compound & space group & functional & result & measured \\
\hline
NaScIn2F6 & Fm-3m & r²SCAN+rVV10 & ΔE_f -3.02 eV/atom & - \\
RbF3 & Ibam & HSE06 & theoretical E_g (direct) 4.45 eV & - \\
LiMg4In & Cmmm & PBEsol & phonon contribution to the resistivity at room temperature along the best-conducting axis 7.94 μΩ·cm; maximum-to-minimum directional resistivity ratio 1.06; resistivity due to phonon scattering at 77 K, calculated with Ziman's formula 1.33 μΩ·cm; temperature coefficient of the phonon-limited resistivity at room temperature 0.36 % per K; Drude scattering time τ at room temperature 13.7 fs; Drude plasma frequency ω_p from PBEsol 6.63 eV & - \\
CsGeI3 & R3m & evGW0 & theoretical energy band gap 1.51 eV & band gap = 1.6 eV \\